* tetragonal La2Zr2O5Te2 (I4/mmm), at 6 GPa: r2SCAN (remark: without LO-TO splitting) highest Γ-point phonon frequency 861 cm⁻¹
* CaCuRuGe2 (I-4m2): MACE-MPA-0 (machine-learned potential) (remark: without LO-TO splitting) highest Γ-point phonon frequency 214 cm⁻¹